First-principles data

* Ca-substituted perovskite SrZrO3 (2 Ca on Sr sites per 8 formula units), one quasi-random cell, stress-free: LDA (remark: not checked against measurements) energy relative to 0.75 perovskite SrZrO3 + 0.25 perovskite CaZrO3 35.0 meV per formula unit